DFT results

* H2S adsorbed on AlN(0001), with OH on three in four of the top Al atoms and H2O on the rest, coverage 1.00 per nm², intact: ωB97M-V//r2SCAN+rVV10 (remark: not checked against measurements; the slab has an unscreened polarization field; the surface is metastable, as it has a lower form) adsorption energy (negative if bound) -0.26 eV
* the reaction COH* → CO* + H* on N-terminated ε-TaN(10-11): rev-vdW-DF2 O-H distance in the transition state (breaking bond) 1.27 Å, magnitude of the transition state's imaginary frequency (rigid slab) 1480 cm-1, net Bader charge on the adsorbate in the transition state -0.86 e, zero-point correction to the forward barrier -0.13 eV